Simulation summary

Calculations on Al(acac)(CH<sub>3</sub>)<sub>2</sub> → Al(CH<sub>3</sub>)<sub>2</sub> + acac, all adsorbed on Mo(321) (acac: acetylacetonate) with optB88-vdW//rev-vdW-DF2 (remark: the same calculation in rev-vdW-DF2 missed its lab check; the top lies below the separated reactants or products) yield an activation barrier relative to the adsorbed reactant of 0.07 eV and a TS energy vs. gas-phase reactant of -3.39 eV.
With r²SCAN+rVV10//rev-vdW-DF2, we obtain for the reaction Ir(EtCp)(cod)* → Ir(EtCp)* + cod* on Ir(211) precovered with 7.7 NH per nm² (1.82 nm² cell, cod: 1,5-cyclooctadiene) (remark: the same calculation in rev-vdW-DF2 missed its lab check on clean surfaces' barriers; an adsorbed state may be short-lived; the path may rise further; only an estimate, as no saddle converged) an activation barrier relative to the adsorbed reactant of 2.48 eV.
With RPBE//rev-vdW-DF2, we obtain for CH<sub>3</sub>CC* → CH<sub>2</sub>CC* + H* on Co/Si-terminated CoSi<sub>2</sub>(110) an activation barrier relative to the adsorbed reactant of 1.41 eV.
Calculations on H<sub>2</sub>O<sub>2</sub>(ads) → OOH(ads) + H(ads) on Rh(111) at a CH<sub>2</sub>CHCH<sub>2</sub> precoverage of 3.0 nm⁻² (1.01 nm² surface supercell) with rev-vdW-DF2 (remark: this method missed its lab check on clean surfaces' barriers; a reactant or product has no intact minimum) yield an activation barrier relative to the adsorbed reactant of 0.47 eV.
Calculations on the reaction SiH3CH3* → CH3* + SiH3* on Si-terminated MnP-type RhSi(011) (axes b < a < c) precovered with 4.4 CH2CHCH2 per nm² (1.58 nm² surface supercell) with rev-vdW-DF2 (remark: this method missed its lab check on clean surfaces' barriers; the barrier may be too high, as the path starts above the reactants' lowest state; the layer rearranges into a higher form than its reference, and a lower one may exist) yield an activation barrier relative to the adsorbed reactant of 4.16 eV and a TS energy vs. gas-phase reactant of 3.86 eV.
With optB88-vdW//rev-vdW-DF2, we obtain for bond scission in adsorbed AlH<sub>3</sub>(N(CH<sub>3</sub>)<sub>3</sub>) yielding the adsorbates AlH<sub>3</sub> and N(CH<sub>3</sub>)<sub>3</sub> on the Pt(111) facet (remark: the same calculation in rev-vdW-DF2 missed its lab check; the path may rise further; it probably has a faster way to split; only an estimate, as no saddle converged; further bonds break past the saddle) an activation barrier relative to the adsorbed reactant of 0.31 eV and a TS energy vs. gas-phase reactant of -0.27 eV.
Calculations on the elementary reaction SiH<sub>2</sub>Cl<sub>2</sub>* → SiHCl<sub>2</sub>* + H* on the Si-terminated (111) surface of C54-phase TiSi<sub>2</sub> at a preadsorbed F coverage of 15.4 nm⁻² (1.36 nm² surface supercell) with rev-vdW-DF2 (remark: this method missed its lab check on clean surfaces' barriers; the surface itself rearranges; the layer rearranges into a lower form than its reference; the layer has a lower arrangement that the search missed; counts from the reactant's rearranged layer; may include a further rebuilding of the surface) yield an activation barrier relative to the adsorbed reactant of 1.46 eV.
With rev-vdW-DF2, we obtain for HCHO(ads) → CH<sub>2</sub>(ads) + O(ads) on Ru(0001) with 2.9 nm⁻² of preadsorbed trimethylenemethane (1.02 nm² cell, tmm: trimethylenemethane) (remark: this method missed its lab check on clean surfaces' barriers) an activation barrier relative to the adsorbed reactant of 1.09 eV, a transition-state energy relative to the separately adsorbed products of 2.00 eV and a ΔE<sub>TS</sub> relative to the clean surface (gas-phase reference for both) of 0.56 eV.
Calculations on H atom transfer from adsorbed CH<sub>2</sub>C to the Al-terminated NiAl(100) surface, leaving CHC* with optB88-vdW//rev-vdW-DF2 (remark: the same calculation in rev-vdW-DF2 missed its lab check) yield an activation barrier relative to the adsorbed reactant of 0.88 eV.
With optB88-vdW//rev-vdW-DF2, we obtain for Ru(CO)<sub>4</sub>(a) → Ru(CO)<sub>3</sub>(a) + CO(a) on Al-terminated RuAl(100) with 7.4 adsorbed CO per nm² (1.07 nm² surface supercell) (remark: the same calculation in rev-vdW-DF2 missed its lab check on clean surfaces' barriers; an adsorbed state may be short-lived) an activation barrier relative to the adsorbed reactant of 0.13 eV.
Calculations on the reaction Hf(NH3)I2* → HfI2* + NH3* on Hf/N-terminated HfN(100) with optB88-vdW//rev-vdW-DF2 (remark: the same calculation in rev-vdW-DF2 missed its lab check) yield an activation barrier relative to the adsorbed reactant of 0.64 eV.
With optB88-vdW//rev-vdW-DF2, we obtain for the reaction Ni(CH3N(CH2)CH2CH2N(CH3)CH3)Cl2* → NiCl2* + CH3N(CH2)CH2CH2N(CH3)CH3* on Al-terminated Ni2Al3(10-11) (remark: the same calculation in rev-vdW-DF2 missed its lab check) an activation barrier relative to the adsorbed reactant of 0.56 eV.
Calculations on the reaction Al(CH3CH(CH2)CH3)(acac)* → Al(acac)* + CH3CH(CH2)CH3* on Al/Cu-terminated θ-CuAl2(101) (acac: acetylacetonate) with RPBE//rev-vdW-DF2 yield an activation barrier relative to the adsorbed reactant of 1.12 eV.
Calculations on bond cleavage in CH<sub>3</sub>NH* to yield CH<sub>3</sub>* and NH* on the Si-terminated HfSi(210) slab (bulk cell with b < c < a) with optB88-vdW//rev-vdW-DF2 (remark: the same calculation in rev-vdW-DF2 missed its lab check) yield an activation barrier relative to the adsorbed reactant of 1.29 eV.
With rev-vdW-DF2, we obtain for SiHCl<sub>3</sub>* dissociation into SiCl<sub>3</sub>* and H* on Si-terminated NbSi<sub>2</sub>(10-12) with 16.3 preadsorbed F atoms per nm² (1.53 nm² surface supercell) (remark: this method missed its lab check on clean surfaces' barriers; the surface itself rearranges; the layer has a lower arrangement that the search missed; the barrier may be too high, as the path starts above the reactants' lowest state; the layer rearranges into a higher form than its reference, and a lower one may exist; may include a further rebuilding of the surface) an activation barrier relative to the adsorbed reactant of 3.43 eV.